Q: What does HSE06+D3(BJ) give for C4H6O2 in Fdd2?
A: The computed minimum direct energy gap is 6.381 eV.

Q: What does HSE12s give for Cd6HfO8 in Fm-3m (at 2 GPa)?
A: The computed minimum direct energy gap is 1.890 eV.

Task: estimate the rSCAN result for SrB2S4 in R-3 (+2% biaxial strain in the (0001) plane).
Answer: computed minimum direct energy gap 3.355 eV

Q: What does r²SCAN give for chalcopyrite silver gallium sulfide in I-42d (-1.6% biaxial strain in the (100) plane)?
A: The computed minimum direct energy gap is 1.587 eV.
When unstrained AgGaS2 (chalcopyrite, I-42d) is measured, the band gap is 2.55 eV.